Simulation summary

With the Bethe-Salpeter equation (on r2SCAN's bands), we obtain for K3ZnH5 in I4/mcm, #140 a total oscillator strength of the first bright exciton of 2.69 per nm³, a best-polarised oscillator strength of the first bright exciton of 4.0 per nm³, a binding energy of the lowest singlet exciton by the Bethe-Salpeter equation of 0.869 eV and a height of the first bright exciton above the lowest singlet of 0.000 meV. Calculations on S3O8 in P1 with the Bethe-Salpeter equation (on r2SCAN's bands) yield a total oscillator strength of the first bright exciton of 0.11 per nm³, a height of the lowest singlet exciton above the lowest triplet of 1229.0 meV, a best-polarised oscillator strength of the first bright exciton of 0.3 per nm³, a binding energy of the lowest singlet exciton by the Bethe-Salpeter equation of 4.001 eV and a height of the first bright exciton above the lowest singlet of 0.000 meV. Calculations on wurtzite aluminium nitride with the Bethe-Salpeter equation (on r2SCAN's bands) yield a total oscillator strength of the first bright exciton of 0.84 per nm³, a binding energy of the lowest singlet exciton by the Bethe-Salpeter equation of 0.219 eV and a height of the first bright exciton above the lowest singlet of 0.000 meV. As measured, it has an exciton binding energy of 49 meV (low temperature photoluminescence). With the Bethe-Salpeter equation (on r2SCAN's bands), we obtain for Rb2NaScCl6 in Fm-3m, #225 a total oscillator strength of the first bright exciton of 1.58 per nm³, a height of the lowest singlet exciton above the lowest triplet of 126.7 meV, a best-polarised oscillator strength of the first bright exciton of 1.6 per nm³, a binding energy of the lowest singlet exciton by the Bethe-Salpeter equation of 1.958 eV and a height of the first bright exciton above the lowest singlet of 445 meV. Calculations on SbI3Cl8 in P-1, #2 with the Bethe-Salpeter equation (on r2SCAN's bands) yield a total oscillator strength of the first bright exciton of 0.16 per nm³, a height of the lowest singlet exciton above the lowest triplet of 518.5 meV, a binding energy of the lowest singlet exciton by the Bethe-Salpeter equation of 0.967 eV and a height of the first bright exciton above the lowest singlet of 306 meV. Calculations on Ba4Nb2O9 in P63/m, #176 with the Bethe-Salpeter equation (on r2SCAN's bands) yield a total oscillator strength of the first bright exciton of 0.11 per nm³, a height of the lowest singlet exciton above the lowest triplet of 120.9 meV, a best-polarised oscillator strength of the first bright exciton of 0.3 per nm³, a binding energy of the lowest singlet exciton by the Bethe-Salpeter equation of 1.250 eV, a height of the first bright exciton above the lowest singlet of 419 meV and a separation of the lowest singlet from the first that isn't dark of 219 meV. With the Bethe-Salpeter equation (on r2SCAN's bands), we obtain for KSbF6 in P42/mcm a total oscillator strength of the first bright exciton of 0.15 per nm³, a height of the lowest singlet exciton above the lowest triplet of 363.5 meV, a best-polarised oscillator strength of the first bright exciton of 0.4 per nm³, a binding energy of the lowest singlet exciton by the Bethe-Salpeter equation of 3.267 eV and a height of the first bright exciton above the lowest singlet of 493 meV. With the Bethe-Salpeter equation (on r2SCAN's bands), we obtain for Zn(OH)F (zinc hydroxide fluoride) in Pnma, #62 a total oscillator strength of the first bright exciton of 0.29 per nm³, a height of the lowest singlet exciton above the lowest triplet of 85.0 meV, a best-polarised oscillator strength of the first bright exciton of 0.9 per nm³, a binding energy of the lowest singlet exciton by the Bethe-Salpeter equation of 0.647 eV and a height of the first bright exciton above the lowest singlet of 60 meV. With the Bethe-Salpeter equation (on r2SCAN's bands), we obtain for TlSe-type KInS2 a total oscillator strength of the first bright exciton of 0.62 per nm³, a height of the lowest singlet exciton above the lowest triplet of 104.0 meV, a best-polarised oscillator strength of the first bright exciton of 0.9 per nm³, a binding energy of the lowest singlet exciton by the Bethe-Salpeter equation of 0.204 eV, a height of the first bright exciton above the lowest singlet of 0.000 meV and a separation of the lowest singlet from the first that isn't dark of 0.000 meV. Calculations on NbOBr3 (niobium oxide tribromide) in P-421m, #113 with the Bethe-Salpeter equation (on r2SCAN's bands) yield a total oscillator strength of the first bright exciton of 0.58 per nm³, a height of the lowest singlet exciton above the lowest triplet of 384.0 meV, a best-polarised oscillator strength of the first bright exciton of 0.9 per nm³, a binding energy of the lowest singlet exciton by the Bethe-Salpeter equation of 1.036 eV and a height of the first bright exciton above the lowest singlet of 289 meV. Calculations on AgNO3 (lunar caustic) in R3c, #161 with the Bethe-Salpeter equation (on r2SCAN's bands) yield a total oscillator strength of the first bright exciton of 0.14 per nm³, a height of the lowest singlet exciton above the lowest triplet of 326.3 meV, a binding energy of the lowest singlet exciton by the Bethe-Salpeter equation of 1.500 eV and a height of the first bright exciton above the lowest singlet of 474 meV. With the Bethe-Salpeter equation (on r2SCAN's bands), we obtain for švenekite (monocalcium arsenate) a total oscillator strength of the first bright exciton of 0.25 per nm³, a height of the lowest singlet exciton above the lowest triplet of 381.5 meV, a best-polarised oscillator strength of the first bright exciton of 0.7 per nm³, a binding energy of the lowest singlet exciton by the Bethe-Salpeter equation of 1.313 eV, a height of the first bright exciton above the lowest singlet of 127 meV and a separation of the lowest singlet from the first that isn't dark of 0.000 meV. With the Bethe-Salpeter equation (on r2SCAN's bands), we obtain for MgCrO4 (magnesium chromate(VI)) in Cmcm, #63 a total oscillator strength of the first bright exciton of 0.31 per nm³, a height of the lowest singlet exciton above the lowest triplet of 499.8 meV, a best-polarised oscillator strength of the first bright exciton of 0.9 per nm³, a binding energy of the lowest singlet exciton by the Bethe-Salpeter equation of 1.997 eV, a height of the first bright exciton above the lowest singlet of 398 meV and a separation of the lowest singlet from the first that isn't dark of 0.000 meV. With the Bethe-Salpeter equation (on r2SCAN's bands), we obtain for Rb2AgNbSe4 in Fddd, #70 a total oscillator strength of the first bright exciton of 0.11 per nm³, a height of the lowest singlet exciton above the lowest triplet of 176.3 meV, a best-polarised oscillator strength of the first bright exciton of 0.3 per nm³, a binding energy of the lowest singlet exciton by the Bethe-Salpeter equation of 0.794 eV, a height of the first bright exciton above the lowest singlet of 269 meV and a separation of the lowest singlet from the first that isn't dark of 105 meV. Calculations on ZnCl2 in P42/nmc with the Bethe-Salpeter equation (on r2SCAN's bands) yield a total oscillator strength of the first bright exciton of 4.49 per nm³, a height of the lowest singlet exciton above the lowest triplet of 177.1 meV, a best-polarised oscillator strength of the first bright exciton of 6.7 per nm³, a binding energy of the lowest singlet exciton by the Bethe-Salpeter equation of 0.694 eV, a height of the first bright exciton above the lowest singlet of 0.000 meV and a separation of the lowest singlet from the first that isn't dark of 0.000 meV. Calculations on CsAgBrCl in P4/nmm, #129 with the Bethe-Salpeter equation (on r2SCAN's bands) yield a total oscillator strength of the first bright exciton of 0.37 per nm³, a height of the lowest singlet exciton above the lowest triplet of 228.3 meV, a best-polarised oscillator strength of the first bright exciton of 1.1 per nm³, a binding energy of the lowest singlet exciton by the Bethe-Salpeter equation of 0.493 eV, a height of the first bright exciton above the lowest singlet of 4 meV and a separation of the lowest singlet from the first that isn't dark of 4 meV.